Simulation summary

Q: What does PET-OMATPES scaled to r2SCAN+rVV10, in a cluster expansion on structures that the potential relaxed and DFT didn't give for tetragonal La4SnBi2 [No. 122] (pair: Bi Sn)?
A: The DFT-scaled disordering temperature from a machine-learning potential's cluster expansion is 90 K, the complete disordering temperature (MLIP-based cluster expansion, scaled to DFT) is 90 K, the antisite defect fraction x_AS(1000 K) from a DFT-scaled MLFF cluster expansion is 66.7 % and the energy of ordering from an MLFF-trained cluster expansion scaled to density functional theory is 2 meV per atom.

Q: What does PET-OMATPES scaled to r2SCAN, in a cluster expansion on structures that the potential relaxed and DFT didn't give for cubic ScNi4In [No. 216] (pair: In Sc)?
A: The DFT-scaled disordering temperature from a machine-learning potential's cluster expansion is 3640 K, the complete disordering temperature (MLIP-based cluster expansion, scaled to DFT) is 3720 K, the antisite defect fraction x_AS(1000 K) from a DFT-scaled MLFF cluster expansion is 0.0 % and the energy of ordering from an MLFF-trained cluster expansion scaled to density functional theory is 69 meV per atom.

Q: What does PET-MAD scaled to r2SCAN+rVV10, in a cluster expansion on structures that the potential relaxed and DFT didn't give for orthorhombic LaGeBi [No. 63] (pair: Bi Ge)?
A: The DFT-scaled disordering temperature from a machine-learning potential's cluster expansion is 2280 K, the antisite defect fraction x_AS(1000 K) from a DFT-scaled MLFF cluster expansion is 4.8 % and the energy of ordering from an MLFF-trained cluster expansion scaled to density functional theory is 92 meV per atom.